First-principles data

r²SCAN predicts that the (211) face of ScNi4P2 (#136) (NM calculation) has a γ_surf of 1.75 J m-2.
r²SCAN predicts that the (201) face of Sc4BSe3 (#65) has a γ_surf of 0.68 J m-2.
r²SCAN predicts that the (20-21) face of Zr6NiGa2 (#189) has a γ_surf of 1.82 J m-2.
r²SCAN predicts that the (331) face of L21 Ru2FeSn has a γ_surf of 2.23 J m-2.
r²SCAN predicts that the (112) face of W5Ge3 (#140) has a γ_surf of 1.30 J m-2.
r²SCAN predicts that the (100) surface of Cd3Mn2Te5 (I-4m2) has a γ_surf of 0.33 J m-2.
r²SCAN predicts that the (201) surface of Hf2Mo2C3 (C2/m) has a γ_surf of 2.34 J m-2.
r2SCAN+rVV10 predicts that the (110) face of Ba3SrCa2W2O12 (#1) has a γ_surf of 1.35 J m-2.
r2SCAN+rVV10 predicts that the (100) face of B20 MnSi (#198) has a γ_surf of 2.15 J m-2.
r²SCAN predicts that the (101) face of Y3AgN (#74) has a γ_surf of 1.16 J m-2.
r²SCAN gives the (101) face of Ir2InB2 (#139) a γ_surf of 1.47 J m-2.
r²SCAN predicts that the (110) surface of SrCd (Pm-3m) has a γ_surf of 0.56 J m-2.
r2SCAN+rVV10 gives the (11-20) face of Cd5TeSe4 (#156) a γ_surf of 0.39 J m-2.
r2SCAN+rVV10 predicts that the (11-20) face of S (#148) has a γ_surf of 0.18 J m-2.
r²SCAN gives the (100) face of ZrNF (#14) a γ_surf of 0.82 J m-2.
r2SCAN+rVV10 gives the (111) surface of PbCu2CdTe3S (Cm) a γ_surf of 0.43 J m-2.
r²SCAN gives the (100) face of Rb2BaNb2O7 (#42) a γ_surf of 0.16 J m-2.
r²SCAN gives the (11-20) surface of La2Fe2Co15 (R-3m) a γ_surf of 1.96 J m-2.
r2SCAN+rVV10 predicts that the (111) face of BiO2 (#15) (remark: may be polar) has a γ_surf of 1.11 J m-2.
r²SCAN predicts that the (310) face of Nb3Rh7 (#12) has a γ_surf of 2.59 J m-2.
r²SCAN predicts that the (100) face of Bi24O33(AsO4)2 (#16) (remark: may be polar) has a γ_surf of 0.78 J m-2.
r²SCAN predicts that the (210) face of NbCoSi (#62) (NM calculation) has a γ_surf of 2.68 J m-2.
r²SCAN predicts that the (111) face of CsNa2P (#59) has a γ_surf of 0.29 J m-2.
r²SCAN predicts that the (110) face of Nb3Sb2Te5 (#217) (remark: may be polar) has a γ_surf of 0.85 J m-2.